DFT results

| compound | system | theory | remark | average bismuth–host bond length (bismuth in the second atomic layer) [angstrom] | mean bismuth–host bond length in the third atomic layer under a dimer row [angstrom] | mean Bi–host bond length in the fourth atomic layer (under a dimer row) [angstrom] |
|---|---|---|---|---|---|---|
| clean antimony-terminated silicon (001) surface, 2×1 | neutral Bi atom on Si's site, periodic surface cell, 2.36 nm² | r2SCAN+rVV10 | includes a rearrangement of the surface | 2.82 | 2.62 | 2.61 |